When Ta self-diffusion in bulk bcc Ta is calculated with RPBE (remark: the same calculation in r2SCAN missed its lab check), the migration barrier of the Ta vacancy is 0.73 eV and the migration barrier of the Ta self-interstitial is 0.00 eV.